Calculated properties

- W2SSeTe2 [P3m1, No. 156], under biaxial strain of +1.5% in the (0001) plane: rev-vdW-DF2 (remark: without LO-TO splitting) highest optical phonon frequency at Γ 375 cm-1
- Nb2HfN3 [P4/mmm, No. 123], pressurized to 6 GPa: AM05 average volume per atom 10.6 Å³ per atom